Calculated properties

Formula; Symmetry; Functional; Mean atomic volume [A^3/atom]
trigonal SrMn(PO4)2; P-3, no. 147; r²SCAN+U; 11.8